Simulation summary

rock-salt ZrN in Fm-3m, (110) surface, 4.8 Å film
functional: PBEsol
mean distance to the closest neighbouring atom: 2.208 Å
separation of the film's two opposite outermost atomic planes: 3.080 Å
smallest interatomic separation: 2.189 Å

tetragonal BiMgLi2 in P4/mmm, No. 123, substitutional Pb on the Bi site, substitution level 1/8
functional: r2SCAN+rVV10
energy of substitution: 0.74 eV

t-tellurium, I on a lattice site, substitution level 1/27
functional: PBE+D3(BJ)
a-axis length: 4.253 Å
c-axis lattice parameter: 6.103 Å
⟨d⟩ from the doped site to its 2 NNs: 3.146 Å
ΔV/V (per-atom volumes): -0.622 %

Na2Te in Fm-3m
functional: PBEsol
a-axis length: 7.237 Å
volumetric mass density: 3.042 g/cm^3
mean distance to the closest neighbouring atom: 3.134 Å
smallest interatomic separation: 3.134 Å
measured: a = 7.31 Å (fluorite, X-ray diffraction), density 2.93 g/cm³ (fluorite, X-ray)

tetragonal TaTiPb2O6 in P4/mmm, No. 123, neutral native Ti interstitial, supercell size: 30 atoms, reference: pure elements
functional: PBE
defect formation enthalpy ΔH_f: 2.39 eV

4H-Ag in P63/mmc, (10-10) surface, 9.9 Å film
functional: MACE-MPA-0 (machine-learned potential)
surface formation energy: 0.73 J m-2
measured: Ag (Fm-3m): mean surface energy 1.12 J/m² (solid at melting point)

TaTe2 in P63/mmc
functional: PBE+D3(BJ)
a-axis length: 3.638 Å
c-axis lattice parameter: 13.12 Å
volumetric mass density: 9.630 g/cm^3
mean distance to the closest neighbouring atom: 2.782 Å
average layer spacing d_avg: 6.561 Å
measured: TaTe2 (monoclinic, C2/m): density 9.4 g/cm³ (298 K)

cubic Rh2Y in Fd-3m, No. 227, substitutional La on the Y site, dopant: La, 25%
functional: PBEsol
a-axis length: 7.480 Å
⟨d⟩ from the doped site to its 16 NNs: 3.151 Å
ΔV/V (per-atom volumes): 1.568 %

orthorhombic Sn3PbO4 in Amm2, No. 38, 2D form, 1 monolayer
functional: LDA
energy of cleavage: 0.49 J m-2

GaN (gallium mononitride), (10-10) slab, d_slab = 8.3 Å
functional: RPBE
remark: doubtful: it includes the strain energy of another functional's geometry
surface formation energy: 1.64 J m-2

monoclinic PdNiPt2Ir4Si8 in Cm, No. 8
functional: PBEsol
volumetric mass density: 11.37 g/cm^3
mean distance to the closest neighbouring atom: 2.389 Å
a-axis length: 10.81 Å
b-axis length: 6.981 Å
c-axis lattice parameter: 8.071 Å
lattice angle β of the conventional cell: 132.0 degrees

3C-carborundum(110) slab in F-43m, No. 216, H-terminated 13.9 Å slab
functional: PBE
electron affinity χ: 3.38 eV